First-principles data

When an interstitial H atom near the interface of In$_{0.5}$Ga$_{0.5}$P strained in-plane to GaAs(001) (interface 1, 7.1 Å into the GaAs, charge-dependent bonding: 1 As + 1 Ga (q = +1), 1 Ga (q = -1)) is calculated with r2SCAN (remark: one site in one model; the same calculation in HSE06 missed its lab check), the effective correlation energy U (charge 0) is -0.72 eV.

When one impact of a neutral 25 eV Ar atom on H-terminated Si(100)-(2×1) with 6.8 H per nm² replaced by F (at the instant of maximum force on the projectile, normal incidence onto a 0 K slab, aimed 0.1 Å from the highest Si, flight line 0.59 Å from F (1.5 Å above the top) and 0.10 Å from Si (at the top)) is calculated with RPBE on r2SCAN geometries (remark: not checked against measurements; one trajectory, not a mean), the potential energy (relative to the slab at rest and the projectile far away) is 8.89 eV.

When an isolated slab with 6 metal-atom layers built from bulk ferroelectric Pca21 ZrO$_{2}$ in the (001) orientation (polar c axis, 2 NH$_{3}$ adsorbed on each surface per 27 Å² cell, surfaces labeled by the as-cut polarization) is calculated with LDA on r2SCAN+rVV10 geometries (remark: not checked against measurements; the film left that phase as it relaxed, and what it became depends on the search; sensitive to the arrangement of H), the vacuum level at the polarization's positive face minus that at its negative face is 0.00 eV.

When a surface O atom (bonded to H and 2 La, and to In of the adsorbate; donating an H bond to O; 0.2 Å above the adsorbate-free surface's top heavy atom) beside the adsorbed product of the step O-H* + InMe3 → O-InMe2* + CH4 on hydroxylated (0001) surface of hexagonal La$_{2}$O$_{3}$ with 10.0 OH groups per nm² (adsorbed at an areal density of 0.83/nm²) is calculated with PBEsol ΔSCF on r2SCAN+rVV10 geometries (remark: its lab check passed, but had no case like this; one of several forms of this termination; the surface is metastable, as it has a lower form; the substrate's O line converged slowly; the product may have lower forms; a little less sure, as it converged slowly), the core-level O 1s binding-energy shift (relative to the substrate's own line) is 2.10 eV.

We ran optB88-vdW//rev-vdW-DF2 on the reaction Ni(CH2CHCH)* → Ni* + CH2CHCH* on Al-terminated Ni2Al3(10-11) (remark: this method puts whole depositions too far uphill) and found that its reaction energy (each species adsorbed separately) is 0.13 eV.

We ran HSE06 on Co on the Ti site (Co$_\text{Ti}$) in tetragonal strontium titanate (charge +1, spin 1, about C1 symmetry, nucleus: O with 1 Co at 1.75 Å, 1 Ti at 2.27 Å and 4 Sr at 2.66 to 2.83 Å, 1.75 Å from the atom with the most spin) (remark: a lower, rearranged state exists; some of the distortion may be the host's own) and found that its principal ¹⁷O hyperfine value (smallest in size) is 14.7 MHz, its principal ¹⁷O hyperfine value (middle in size) is -29.4 MHz, its principal ¹⁷O hyperfine value (largest in size) is -29.6 MHz and its core-polarization part of the isotropic ¹⁷O hyperfine coupling is 19.0 MHz.

We ran RPBE//rev-vdW-DF2 on Mo(CO)6(ads) → Mo(CO)5(ads) + CO(ads) on Mo5Si3(110) with Si termination and found that its energy of the transition state relative to the gas-phase reactant is 1.66 eV.

We ran r2SCAN on Co migration by the interstitial mechanism in NbSi2 [P6222] (remark: not checked against measurements) and found that its migration barrier (along [100]) is 2.46 eV, its migration barrier (in all three dimensions) is 2.51 eV and its solution energy at the highest saddle (against bulk Co) is 3.61 eV.

We ran r2SCAN+rVV10//rev-vdW-DF2 on SiHCl$_{3}$* → SiHCl$_{2}$* + Cl* on Si-terminated CoSi$_{2}$(111) with 4.0 Cp nm⁻² preadsorbed (slab area 1.49 × 10⁻¹⁴ cm² per cell) (remark: the same calculation in rev-vdW-DF2 missed its lab check on clean surfaces' barriers; the layer has a lower arrangement that the search missed; the barrier may be too low, as DFT didn't follow the whole path) and found that its activation barrier from the adsorbed reactant is 1.92 eV and its energy of the transition state relative to the gas-phase reactant is 1.46 eV.

We ran PBEsol on a Pd cluster with 2 atoms on θ-TaN(0001), the next N sites being fully occupied by NH (most stable structure located, not reacted with the substrate) (remark: the same calculation in r2SCAN+rVV10 missed its lab check; rests on an intact structure that is metastable against reacting with the surface; the flat form may be barely stable, or a saddle; an idealized termination; the flat form isn't level) and found that its binding energy per atom against isolated adatoms (positive if bound) is 0.41 eV, its energy to detach one atom as an isolated adatom is 0.83 eV, its energy per atom relative to the bulk metal is 2.72 eV and its binding energy per atom against free atoms (positive if bound) is 1.72 eV.

We ran rev-vdW-DF2 on the dissociation of adsorbed Ir(CH$_{2}$CHCH$_{2}$)$_{3}$ to adsorbed Ir(CH$_{2}$CHCH$_{2}$)$_{2}$ and CH$_{2}$CHCH$_{2}$ on the Ir(211) surface with CO preadsorbed at a coverage of 7.7 nm⁻² (slab area 1.82 × 10⁻¹⁴ cm² per cell) (remark: this method missed its lab check on clean surfaces' barriers) and found that its activation barrier from the adsorbed reactant is 0.37 eV and its energy of the transition state less that on the clean surface, both relative to the gas is 3.18 eV.

We ran r2SCAN+rVV10//rev-vdW-DF2 on PF$_{3}$ adsorbed on the NiSi (010) facet terminated by nickel and silicon (b axis shortest, c axis longest) (remark: the same calculation in rev-vdW-DF2 missed its lab check) and found that its adsorption energy (negative if bound) is -1.32 eV and its formation energy (against HF(g), PH3(g) and H2(g)) is -2.72 eV.

When an interstitial Ag atom (Ag$_\text{i}$) in rhombohedral bismuth telluride is calculated with r2SCAN+rVV10 with HSE06 band edges + a hydrogenic model with r2SCAN's band mass (remark: a lower state may be missing; spin-orbit coupling matters here, and is left out; less sure for a partly filled d or f shell; this method missed its lab check), the transition level above valence band (+1/0) is 0.84 eV and the transition level below conduction band (+1/0) is 0.00 eV.

We ran r2SCAN on InGaZnO$_{4}$ (R3m) doped with tantalum to 4.9×10²⁰ atoms/cm³ (4% of the indium sites) (crystal with layered Ga/Zn ordering, ordered array of neutral dopants, undoped r2SCAN cell) (remark: not checked against measurements) and found that its mean linear lattice strain if the cell were freed is 0.132 %, its lattice strain along c if the cell were freed is 0.227 %, its lattice strain perpendicular to c if the cell were freed is 0.085 %, its linear lattice strain per dopant density is 2.70 Å³ and its calculated change in the band gap from the dopants' lattice strain alone is -0.018 eV.

We ran optB88-vdW//rev-vdW-DF2 on WCl$_{5}$(a) → WCl$_{4}$(a) + Cl(a) on Si-terminated t-WSi$_{2}$(112) predosed to a coverage of 18.5 W atoms/nm² (slab area 1.24 × 10⁻¹⁴ cm² per cell) (remark: the same calculation in rev-vdW-DF2 missed its lab check on clean surfaces' barriers; the layer is metastable; the saddle is mainly another motion than the bond's breaking; further bonds break past the saddle) and found that its energy of the transition state relative to the gas-phase reactant is -7.82 eV and its energy of the transition state less that on the clean surface, both relative to the gas is -5.02 eV.

We ran rev-vdW-DF2//r2SCAN+rVV10 on the reaction CoCp2 → Co(C5H5)* + C5H5* (dissociative adsorption) on clean Ru(0001) (slab model with a 1.01 nm² lateral cell) (remark: r2SCAN+rVV10 missed its lab check on barriers; a lower path may exist; its electronic state is in doubt; the saddle may be that of another motion) and found that its reverse barrier is 2.90 eV.

We ran r2SCAN on an O atom (bonded to 2 Ga and 1 Zn; 2.65 Å from the defect) at an O vacancy with one H 4.1 Å away (charge -1; as H on metal; the missing O was bonded to 2 Ga and 1 Zn; the metals nearest to the vacant site are Zn at 1.3 Å, Ga at 1.4 Å, Ga at 2.5 Å, Ga at 3.3 Å and Ga at 3.7 Å) in Ga-Zn-O in the amorphous phase (Ga:Zn at. ratio 2:1) (remark: such values missed their lab check; a learned potential made the glass; metals trap two of the electrons; includes a lasting rearrangement of the glass) and found that its quadrupole coupling C_Q of ¹⁷O is 5.25 MHz and its field-gradient asymmetry η is 0.55.

When C-substituted BP (F-43m, P-site dopant fraction 6.25%, dopant concentration 2.7×10²¹ cm⁻³) (periodic dopants in charge state q = 0, undoped lattice parameters from r2SCAN, w/o SOC) is calculated with HSE06 on r2SCAN geometries (remark: this method missed its lab check), the optical effective mass of the holes is 0.435 m_e and the unscreened plasma energy is 2.91 eV.

When Pt on Si's site in zinc-blende SiGe [F-43m] (an ordered alloy, charge +1, spin 1/2, about C3v symmetry, nucleus: Pt with 4 Ge at 2.42 to 2.43 Å, part of the defect and with the most spin) is calculated with r2SCAN on HSE06 geometries (remark: transition-metal guests' couplings missed their lab check; sensitive to the k-mesh; the orbital term is left out, and may be large; in a test radical the isotropic part was over 25% off the all-electron value), the axial ¹⁹⁵Pt hyperfine coupling b (A∥ = a + 2b) is 236 MHz.

We ran LAK on r2SCAN geometries on an O atom (bonded to 1 In, 2 Ga and 1 Zn; 2.96 Å from the defect) at interstitial H (charge -1; as H on metal; nearest metals Zn at 1.6 Å, Ga at 1.7 Å, Zn at 3.0 Å, Ga at 3.2 Å and In at 3.3 Å) in amorphous InGaZnO$_{4}$ generated with a cooling rate of 3 K/ps (remark: such values missed their lab check; a learned potential made the glass; usually not the lowest form at this charge) and found that its quadrupole coupling C_Q of ¹⁷O is 2.51 MHz.

When an O atom (neighbours In at 2.08 Å (which has 6 O), In at 2.09 Å (6 O), In at 2.14 Å (6 O)) in amorphous In-Ga-Zn oxide (In:Ga:Zn = 2:3:1) (defect-free, quenched sample 7, 1 eV broadening, energy scale calibrated to ZnO's measured peak) is calculated with r2SCAN with half a core hole (remark: not checked against measurements; a learned potential made the glass), the peak cross-section of the O K-edge absorption (1st of 2 peaks) is 1.46 Mb and the peak cross-section of the O K-edge absorption (2nd of 2 peaks) is 0.91 Mb.

When the third intermediate in the aqueous cleavage of the Mo-O bond of MoO2(OH)-OMoO2OH (a cluster model of MoO3) by H2O2 (keeping its O-O bond) (3 further explicit waters, etchant at 1 mol/L, a path on which the metal first binds the new group; at this point: with the bond whole and a new group other than water on the metal) is calculated with B3LYP-D4/C-PCM, the Mo-O distance (bond to the leaving group) is 1.992 Å.

When the Si–Ti complex (Si$_\text{N}$–Ti$_\text{Si}$) in β-silicon nitride [P6$_{3}$/m] (charge +2, spin 3/2, on the N site with 3 Si at a mean 1.74 Å, about Cs symmetry, nucleus: Si with 4 N at 1.73 to 1.75 Å, 4.14 Å from the atom with the most spin, mean of 2 alike) is calculated with r2SCAN on HSE06 geometries (remark: the ground state is unsure; the isotropic part lacks core polarization), the isotropic ²⁹Si hyperfine coupling a is -7.10 MHz and the axial ²⁹Si hyperfine coupling b (A∥ = a + 2b) is -0.54 MHz.

When a short-circuited RuAl(110)/Hf$_{0.5}$Zr$_{0.5}$O$_{2}$(001)/RuAl(110) capacitor with a ferroelectric Pca2_1 film (8 cation planes thick, ordered alloy, CsCl-type RuAl strained to fit the film, abrupt single-domain model, polarization counted from cubic fluorite, with 1 O removed for each outermost cation at its top interface, polarized toward the top interface, at the interface that the polarization points away from) is calculated with r2SCAN+rVV10 (remark: not checked against measurements), the areal density of contacts from the film's Zr to the electrode's Ru is 6.3 per nm², the shortest length of contacts from the film's Zr to the electrode's Ru is 2.68 Å, the mean length of contacts from the film's Zr to the electrode's Ru is 3.21 Å, the areal density of contacts from the film's Hf to the electrode's Ru is 6.3 per nm², the shortest length of contacts from the film's Hf to the electrode's Ru is 2.71 Å and the mean length of contacts from the film's Hf to the electrode's Ru is 3.28 Å.

We ran r2SCAN+rVV10 on the reaction (O)2Si(SiCl3)Cl* + H2O → (O)2Si(SiCl3)(OH)* + HCl (co-reactant's ligand exchange; following O-H* + Si2Cl6 → O-Si(SiCl3)Cl2* + HCl and then O-H* + O-Si(SiCl3)Cl2* → (O)2Si(SiCl3)Cl* + HCl; the grafted Si is bonded to two O of the surface; SiCl3 = trichlorosilyl) on amorphous SiO$_{2}$ surface with 4.1 OH groups per square nanometer (simulation box cross-sectional area: 1.45 nm2) (remark: one patch of a glass that a learned potential made) and found that its H-Cl distance at the transition state (a bond that the reaction forms) is 1.90 Å, its Si-O distance at the transition state (a bond that the reaction forms) is 1.77 Å, its O-H distance at the transition state (a bond that the reaction breaks) is 1.02 Å and its Si-Cl distance at the transition state (a bond that the reaction breaks) is 2.60 Å.

We ran r2SCAN on Mo→Ir substitution (Mo in place of Ir) at the Σ3 (111)[1$\bar{1}$0] symmetric tilt GB in CsCl-structure IrAl (1 solute atom per 0.62 nm²) (remark: not checked against measurements; the fracture surfaces are metastable) and found that its Rice-Wang change in the work of separation per solute atom (negative if embrittling) (solute at its most stable site on either fracture surface) is -0.62 eV, its change in the work of separation per area (solute at its most stable site on either fracture surface) is -0.16 J/m² and its free-surface segregation energy from a substitutional site in bulk IrAl (negative if bound) (solute at its most stable site on either fracture surface) is 0.24 eV.

We ran rev-vdW-DF2 on an ordered monolayer of the carboxylic acid C5H10O2 (R-COOH → RCOO* + ½ H2, R = butyl) on clean Rh(111) (coverage 5.36 molecules nm⁻², 1 per surface cell) (remark: this kind of calculation missed its lab check; such tilts were far too large) and found that its tilt of the tails from the surface normal is 28 degrees.

We ran r2SCAN on r2SCAN+rVV10 geometries on a C atom (in a molecule with no bond to the surface; bonded to 2 C and S) of intact adsorbed PhSH on hydroxylated α-Al2O3(0001), with 15.3 bridging OH per nm² (coverage 0.73 per nm²) and found that its Bader charge of C (ground state) is -0.21 e, its Bader charge of C (with the core hole, counting its charge) is -1.24 e and its adsorbate's gain of Bader electrons with the core hole (which overstates the charge transfer) is 0.09.

We ran r2SCAN on interstitially incorporated Ti in amorphous Si$_{4}$O$_{5}$N$_{2}$ (net charge +3, mean of per-cell minimum-energy sites) (remark: this method missed its lab check; a learned potential made the glass) and found that its distance from Ti to its nearest atom is 1.90 Å.

When an interstitial C atom (C$_\text{i}$) in β-gallium oxide (in the q = +4 charge state) is calculated with PBEsol (remark: rough, as a distortion around the defect is nearly unstable), the stretching force constant between C and O (the nearest O) is 43.7 eV/Å² and the stretching force constant between C and O (the 2nd to 3rd nearest O) is 27.1 eV/Å².

When Hf_Ga defect near the interface between amorphous HfO$_{2}$ and the amorphous InGa$_{3}$Zn$_{2}$O$_{8}$ beneath it (3.8 Å into the amorphous InGa3Zn2O8 from interface 1, at a site bonded to 5 O, Fermi level at the VBM of amorphous InGa3Zn2O8, against hcp Hf and α-Ga) is calculated with r2SCAN (remark: one site in one model; not checked against measurements), the formation energy (charge +1) is -6.47 eV.

We ran PBE0-D3(BJ) on r2SCAN+rVV10 geometries on the reaction Si-N + HCl → Si-Cl + H-N of one molecule with one Si-N bond in non-crystalline Hf$_{2}$Si$_{2}$O$_{5}$N$_{2}$ (one typical site, r(Si–N) = 1.7 Å, CN of attacked Si = 2 O + 2 N, CN of leaving N = 3 Si, θ(Si–N–Si) = 122°, 123° from the reacting bond) (remark: a learned potential made the glass; the molecule splits at another bond first) and found that its calculated gap of the cell at Γ (in the product) is 4.95 eV.